Simulation summary

Task: estimate the PBEsol on HSE06 geometries result for B at an interstitial site in diamond cubic Si (charge 0, spin 1/2, about Cs symmetry, nucleus: Si with 1 B at 1.98 Å and 3 Si at 2.36 to 2.52 Å, part of the defect, 1.98 Å from the atom with the most spin) (remark: this charge is never the stable one).
Answer: net spin within the atom's Voronoi cell 0.039 electrons

Task: estimate the HSE06 result for B on Si's site next to interstitial O in 4H-SiC (P63mc) (4H polytype, charge 0, spin 1/2, on the hexagonal site of Si, about C1 symmetry, nucleus: Si with 4 C at 1.86 to 1.91 Å, 1.86 Å from the atom with the most spin).
Answer: net spin within the atom's Voronoi cell -0.002 electrons, l = 0 projected spin population in the atom's PAW sphere -0.003 electrons, l = 1 component of the spin population in the atom's PAW sphere -0.008 electrons and d-projected spin magnetization within the atom's PAW sphere 0.005 electrons